KF (100) on a Na$_{2}$HgO$_{2}$ (001) substrate by r2SCAN+rVV10 => work of separation 0.295 J/m², shortest distance across 2.48 Å, interface dipole -0.387 eV
Si$_{1-x}$Ge$_{x}$ (x = 0.78125)–Si$_{1-x}$Ge$_{x}$ (x = 0.65625) heterointerface, strained to Si$_{0.5}$Ge$_{0.5}$ (001) by HSE06 + spin-orbit coupling => electron barrier from the first layer into the second -0.0477 eV, hole barrier from the first layer into the second 0.127 eV, calculated first layer's gap 0.832 eV, calculated second layer's gap 0.911 eV
Bi$_{4}$Se$_{3}$ (0001)/tetragonal GeO$_{2}$ (100) interface by r2SCAN+rVV10 with HSE06 band edges (remark: this method failed a lab check: a barrier's change between two metals on one substrate) => electron barrier -0.109 eV, hole barrier 3.86 eV
R-3 CaPtF6(01-12) on Pnna BiNbO4(010) by r2SCAN+rVV10 with HSE06 band edges => valence offset (film less substrate) -3.39 eV, conduction offset (film less substrate) -2.88 eV
MgF$_{2}$ (110)/Y$_{2}$SiO$_{5}$ (10$\bar{1}$) heterointerface by r2SCAN+rVV10 with HSE06 band edges => valence offset (film less substrate) -3.67 eV, conduction offset (film less substrate) -0.594 eV
FeCo (110)/SrF$_{2}$ (110) interface by r2SCAN+rVV10 with HSE06 band edges (remark: this method failed a lab check: a barrier's change between two metals on one substrate) => electron barrier 2.66 eV, hole barrier 6.41 eV
Fm-3m KF(100) on R-3m KDyS2(10-14) by r2SCAN+rVV10 => work of separation 0.430 J/m², shortest distance across 2.25 Å, interface dipole -2.44 eV
Os (0001) on a TiO$_{2}$ (101) (P4$_{2}$/mnm) substrate by r2SCAN+rVV10 (remark: this method failed a lab check: work of separation) => work of separation 2.00 J/m²